DFT-HSE06 predicts that double perovskite NbInBa2O6 has a least vertical distance from the electrons' band to the next, near its edge, in HSE06, up to 5 eV of 0.00 eV.
DFT-HSE06 predicts that Y6TeO12 (R-3, rhombohedral) has a least vertical distance from the electrons' band to the next, near its edge, in HSE06, up to 5 eV of 1.85 eV.
DFT-HSE06 predicts that In4Sc2O9 (P-3c1, trigonal) has a least vertical distance from the electrons' band to the next, near its edge, in HSE06, up to 5 eV of 0.84 eV.
DFT-HSE06 predicts that Nd4Sr3O9 (Cc, monoclinic) (remark: without spin-orbit coupling) has a least vertical distance from the electrons' band to the next, near its edge, in HSE06, up to 5 eV of 0.04 eV.
DFT-HSE06 gives mullite-type PbAlO4B a least vertical distance from the electrons' band to the next, near its edge, in HSE06, up to 5 eV of 0.33 eV.